{"compound": "trinickel silicide", "space_group": "Pm-3m, #221", "system": "V_Si–I complex", "method": "RPBE on rescaled r2SCAN geometries", "remark": "not checked against measurements; the lowest interstitial has a host atom off its site, which may take a high barrier to reach; the whole cell distorts with the interstitial, so it may depend much on the cell's size; the small cell strains the interstitial, raising its energy", "log₁₀ cv for 50% I trapping at 100 °C (cv in vacancies per host atom)": -80.1, "log₁₀ cv for 50% I trapping at 400 °C (cv in vacancies per host atom)": -43.8, "log₁₀ cv for 50% I trapping at 800 °C (cv in vacancies per host atom)": -26.9}